Calculated properties

According to VASP (PBEsol, Makov-Payne), threefold F in HfO2, 3 nm on 1.4 nm of SiO2 with a dipole of −0.2 V has an E_binding of 0.000 eV, a log10 Vt shift (mV) of -0.622, a log₁₀ of the gate current density Jg in A/cm² of -3.83 and a log₁₀ RTN (µV) of 2.26.